single Pt adatom on the Mo(211) surface by r²SCAN+rVV10 (remark: the slab's magnetism may be an artefact) → closest Mo separation at the energetically most favourable adsorption site 2.55 angstrom, had at the global-minimum site (zero at the clean surface's outermost atom) 1.18 angstrom, Bader charge q in the most favorable site -0.97 e, adatom local spin magnetic moment, magnitude, by Hirshfeld analysis at the energetically most favourable site 0.00 μ_B